First-principles data

When ZnGaAlTe4 (I-4, #82) (at 300 K) is calculated with r2SCAN+rVV10, the median phonon MFP for thermal transport is 100 nm, the median phonon group velocity (heat-carrying modes) is 1.9 km/s and the median lifetime of the phonons responsible for heat conduction is 48 ps.